formula, space group, theory, remark, result
Y3Ir2AuZn3, P-62m, r²SCAN, -, hyperbolic window width 0.00 eV; average imaginary part of the interband relative permittivity (800–2500 nm) 48
Rb2PdI6, Fm-3m, r²SCAN+rVV10, -, average QTAIM atomic volume of Rb 29.5 Å3; average QTAIM atomic volume of Pd 16.2 Å3; average QTAIM atomic volume of I 44.9 Å3
Mg2Au3Al, Cmmm, r²SCAN, -, average volume per atom 17 A^3/atom
TbNiZn, P-62m, r²SCAN, "metallic, and in good metals electrons carry most of the heat", bulk-to-shear modulus ratio 2.91; longitudinal elastic wave velocity (vl) 3.94 km/s; transverse sound velocity 1.91 km/s; average sound velocity 2.15 km/s; θD 246 K; minimum lattice thermal conductivity 0.64 W/mK
TiAuZn6, P4/mmm, r²SCAN, -, elastic tensor component C11 192 GPa; elastic tensor component C12 55.7 GPa; elastic tensor component C13 96.4 GPa; elastic tensor component C33 153 GPa; elastic tensor component C44 66.1 GPa; elastic tensor component C66 28.9 GPa
Nb2Pd9Sb, P4/mmm, r²SCAN, -, niobium 4d occupation number per atom 3.9; Nb 4d-band center vs. EF (occupied states) -3.59 eV; palladium 4d occupation number per atom 9.2; Pd 4d-band center vs. EF (occupied states) -3.61 eV; antimony 5s occupation number per atom 1.6; Sb 5s-band center vs. EF (occupied states) -9.97 eV
C12H14Cl2N2Zn, C2/c, r²SCAN+rVV10, -, nitrogen 2p occupation number per atom 4.1; mean energy of the filled nitrogen 2p states measured from the valence band edge -6.10 eV; hydrogen 1s occupation number per atom 0.6; mean energy of the filled hydrogen 1s states measured from the valence band edge -5.87 eV; zinc 3d occupation number per atom 10; mean energy of the filled zinc 3d states measured from the valence band edge -5.56 eV
Sc12Ni6Ga, Im-3, r²SCAN, -, plasma frequency 1.66 eV; root-mean-square Fermi velocity 1.54 ×10⁵ m/s; electrical resistivity times electron MFP 30.9 ×10⁻¹⁶ Ω m²; spin polarisation of the current 1 %
aluminium monotelluride, R-3m, r²SCAN+rVV10 shifted to the HSE06 gap, -, RI (long-wavelength limit) 2.73; optical dielectric constant 7.48; n(589 nm) 3.03; zero-frequency electronic birefringence Δn(0) 0.143; Δn at 589 nm 0.112; direct absorption onset at α = 1 μm⁻¹ 2.63 eV
AgAsS3, Pnma, HSE, -, calculated minimum direct energy gap 2.11 eV; calculated band gap with SOC 2.06 eV
Tl2CdBr3Cl, Immm, r²SCAN+rVV10, -, Cd–Cl nearest-neighbor distance 2.57 Å; Cd–Br nearest-neighbor distance 2.69 Å; Tl–Br nearest-neighbor distance 3.17 Å
Sn2PO4, C2, r²SCAN+rVV10, -, oxygen 2p occupation number per atom 5.0; O 2p-band center vs. EF (occupied states) -5.61 eV